DFT results

| Formula | Symmetry | Method | Result |
|---|---|---|---|
| sodium hexachloroniobate | P2₁/c, monoclinic | r2SCAN+rVV10 | b-axis hole mass m_h,b 3.5 m_e; m* of holes at 13° from the normal to (001) 4.2 m_e; hole effective mass at 13° from the a axis 13 m_e |
| rubidium yttrium actinium sulfide (Rb₂YAcS₄) | P2/m, monoclinic | r2SCAN+rVV10 | hole effective mass at 8° from the a axis 0.68 m_e; b-axis hole mass m_h,b 1.4 m_e; m* of holes at 8° from the normal to (001) 3.9 m_e |
| BaCaCrF7 | P2/c | r2SCAN+U | hole effective mass at 3° from the a axis 23 m_e; b-axis hole mass m_h,b 46 m_e |
| S₂BrCl | P1, triclinic | r2SCAN+rVV10 | hole mass m_h at 14 degrees from [11̄1] 1.6 m_e; hole mass m_h at 7 degrees from [110] 4.2 m_e; hole mass m_h at 24 degrees from [11̄1̄] 9.7 m_e |
| AgV₂(PO₄)(P₂O₇) | C2/c, monoclinic | r2SCAN+U | hole effective mass along [101] 3.8 m_e; hole mass m_h at 16 degrees from [101̄] 10 m_e; b-axis hole mass m_h,b 13 m_e |
| copper aluminum telluride (CuAl₅Te₈) | C2, monoclinic | r2SCAN+rVV10 | m_h* (∥ a) 0.36 m_e; b-axis hole mass m_h,b 1.0 m_e; hole effective mass along [001] 5.1 m_e |
| copper molybdenum fluoride (CuMoF₆) | P1̄, triclinic | r2SCAN+U | effective hole mass at 20 degrees from the direction perpendicular to the a–c plane 4.5 m_e; hole mass m_h at 10 degrees from [111] 8.9 m_e; hole mass m_h at 10 degrees from [101̄] 11 m_e |
| lithium calcium iodide (LiCaI₃) | P2₁/m, monoclinic | r2SCAN+rVV10 | out-of-plane hole effective mass (⊥ ab) 0.62 m_e; b-axis hole mass m_h,b 1.8 m_e; m_h* (∥ a) 7.1 m_e |
| lithium protactinium neptunium oxide (Li₂PaNpO₆) | R3̄, rhombohedral | r2SCAN | hole effective mass in the ab plane 5.7 m_e; hole effective mass along [001] 4.0 m_e |
| Cs₂Sn(PO₄)₂ | P3̄, trigonal | r2SCAN | hole effective mass in the ab plane 9.4 m_e; hole effective mass along [001] 16 m_e |
| technetium dibromide | C2/m, monoclinic | r2SCAN+rVV10 | b-axis hole mass m_h,b 1.4 m_e; hole eff. mass (3° from c) 36 m_e |
| Ca(AsF₆)F | P1̄, triclinic | r2SCAN | m_h* (∥ a) 8.7 m_e |
| magnesium beryllium nitride (MgBe₂N₂) | P3̄m1, trigonal | r2SCAN | hole effective mass in the ab plane 1.0 m_e; hole effective mass along [001] 2.9 m_e |
| potassium thallium tantalum selenide (KTl₂TaSe₄) | I4̄2m, tetragonal | r2SCAN+rVV10 | hole effective mass in the ab plane 0.50 m_e; hole effective mass along [001] 1.3 m_e |
| barium aluminum telluride (BaAl₂Te₄) | I4/m, tetragonal | r2SCAN+rVV10 | hole effective mass in the ab plane 1.0 m_e; hole effective mass along [001] 0.60 m_e |
| copper tantalum sulfide (CuTaS₃) | P2₁/m, monoclinic | r2SCAN+rVV10 | b-axis hole mass m_h,b 0.72 m_e; effective hole mass m_h along the reciprocal axis a* 1.1 m_e; hole effective mass along [001] 2.0 m_e |